compound  symmetry  case  theory  remark  result  experiment
BaAg7F12  Im-3  -  HSE06 hybrid DFT  -  magnitude of the largest Ag magnetic moment within atomic spheres 0.52 Bohr magnetons; magnitude of the largest F magnetic moment within atomic spheres 0.12 Bohr magnetons  -
SrAuGa<sub>2</sub>Sn  Imm2  -  r2SCAN meta-GGA  -  zz component of the Au electric-field-gradient tensor in its principal axis system -11.9 ×10²¹ V/m²; asymmetry parameter of the electric field gradient at Au 0.64  -
RbAuPo  Pmma  Au-197 Moessbauer spectrometry  r²SCAN+rVV10  -  Au Mössbauer ΔE<sub>Q</sub> -4.11 mm/s; zz component of the Au electric-field-gradient tensor in its principal axis system -36.2 ×10²¹ V/m²; asymmetry parameter of the electric field gradient at Au 0.66  -
V14CrIr  Cmmm  -  r²SCAN+SOC  -  orbital magnetic moment of chromium with spins along c 0.005 Bohr magnetons; orbital magnetic moment of iridium with spins along c 0.019 Bohr magnetons; orbital moment μ<sub>L</sub> of Cr for b-axis magnetisation 0.002 Bohr magnetons; orbital moment μ<sub>L</sub> of Ir for b-axis magnetisation 0.018 Bohr magnetons  -
Sc5Nb2C5  C2/m  -  r2SCAN meta-GGA  -  E_above_hull 119 meV atom⁻¹; cohesion energy 6.51 eV/atom; DOS(E<sub>F</sub>) 0.39 per eV per atom; bare Sommerfeld coefficient 11.2 mJ/(mol K²); crystallographic density D<sub>x</sub> 4.80 g/cm^3  -
AlTaO<sub>4</sub> (aluminum tantalate)  C2/m  W substituting for Ta, in the growth that favours it most  r²SCAN with HSE06 band edges  -  defect formation enthalpy with the Fermi energy at midgap -0.38 eV  -
Cs3HfF8  I-42m  -  HSE06 hybrid DFT  -  magnitude of the largest F magnetic moment within atomic spheres 0.23 Bohr magnetons  -
BaHfAu<sub>2</sub>Ga<sub>2</sub>  P-6m2  -  r2SCAN meta-GGA  -  unsigned quadrupole coupling constant (QCC) of Hf 449 MHz; highest Hf NQR frequency 96.2 MHz; zz component of the Au electric-field-gradient tensor in its principal axis system 35.0 ×10²¹ V/m²; asymmetry parameter of the electric field gradient at Au 0.00; unsigned quadrupole coupling constant (QCC) of Au 463 MHz; highest Au NQR frequency 232 MHz  -
VFe<sub>2</sub>Pd<sub>8</sub>  C2/m  -  r²SCAN+SOC  -  MCA constant 0.27 MJ/m³; magnetocrystalline anisotropy energy 0.091 meV per magnetic atom; μ₀H_a 1.6 T; magnetic hardness parameter κ 1.37; theoretical maximum energy product 36 kJ/m³  -
BaCo<sub>12</sub>B<sub>6</sub>  R-3m  -  r²SCAN+SOC  -  MCA constant 0.77 MJ/m³; magnetocrystalline anisotropy energy 0.078 meV per magnetic atom; μ₀H_a 3.2 T; magnetic hardness parameter κ 1.63; theoretical maximum energy product 73 kJ/m³  -
MnRhPdGe  I-4m2  -  r²SCAN+SOC  -  orbital magnetic moment of manganese with spins along c 0.017 Bohr magnetons; Mn orbital moment for magnetization along the a axis 0.022 Bohr magnetons  -
bcc sodium  -  -  BEEF-vdW  -  bulk modulus B<sub>0</sub> 8 GPa  bulk modulus 6.8 GPa (300 K)
Bi<sub>3</sub>ScO<sub>6</sub>  R-3  interstitial Bi, in the growth that favours it most  r²SCAN with HSE06 band edges  further charges may be stable  E<sub>f</sub>(q = +2, E<sub>F</sub> = E<sub>VBM</sub>) -0.03 eV  -
Tl<sub>2</sub>OsBr<sub>4</sub>F<sub>2</sub>  C2/m  -  r²SCAN+rVV10  -  zz component of the Os electric-field-gradient tensor in its principal axis system 15.6 ×10²¹ V/m²; asymmetry parameter of the electric field gradient at Os 0.04; unsigned quadrupole coupling constant (QCC) of Os 325 MHz; highest Os NQR frequency 163 MHz  -
ScAlN2  Pmc21  Mg on Sc's site, in the growth that favours it most  r²SCAN with HSE06 band edges  -  defect formation enthalpy with the Fermi energy at midgap -0.25 eV  -
Ti<sub>2</sub>Mn<sub>3</sub>Ga  P6<sub>3</sub>/mmc  -  r²SCAN+SOC  -  orbital magnetic moment of manganese with spins along c 0.008 Bohr magnetons; Mn orbital moment for magnetization along the a axis 0.007 Bohr magnetons  -
MgFeIr<sub>4</sub>Ga<sub>2</sub>  P4/mmm  -  r²SCAN+SOC  -  orbital magnetic moment of iron with spins along c 0.085 Bohr magnetons; orbital magnetic moment of iridium with spins along c 0.026 Bohr magnetons; Fe orbital moment for magnetization along the a axis 0.095 Bohr magnetons; Ir orbital moment for magnetization along the a axis 0.024 Bohr magnetons  -
La<sub>3</sub>ONS<sub>2</sub>  C2/m  F substituting for O, in the growth that favours it most  r²SCAN with HSE06 band edges  further charges may be stable  E<sub>f</sub>(q = 0, E<sub>F</sub> = E<sub>VBM</sub>) 0.29 eV  -
CrPdAl<sub>2</sub>  P4/mmm  -  r²SCAN+SOC  -  MCA constant 0.18 MJ/m³; magnetocrystalline anisotropy energy 0.066 meV per magnetic atom  -
Ba<sub>2</sub>PtAl  R3m  -  r²SCAN+rVV10  -  first-neighbor distance r(Pt–Al) 2.55 Å; first-neighbor distance r(Ba–Al) 3.41 Å; first-neighbor distance r(Ba–Pt) 3.41 Å  -
ZnWN<sub>2</sub>  P6<sub>3</sub>mc  -  HSE06+SOC  -  Seebeck coefficient along a at zero doping and T = 300 K -2 uV/K  -
MgGeSb<sub>2</sub>  I-42d  -  r²SCAN+rVV10 and r²SCAN  -  m* (hole polaron) 0.19 m_0  -
Cu<sub>2</sub>GeS<sub>3</sub> (copper germanium sulfide)  Imm2  neutral missing Ge atom, Ge-rich  r2SCAN meta-GGA  ends as Cu on Ge's site beside a vacancy of Cu  change in total magnetization 0.0 Bohr magnetons  -
Na<sub>2</sub>CrF<sub>8</sub>  C2/m  -  r2SCAN meta-GGA  -  electron effective mass along [001] 6.0 m_0; electron effective mass m* parallel to the reciprocal axis a* 36 m_0; electron m* (∥ b) 49 m_0  -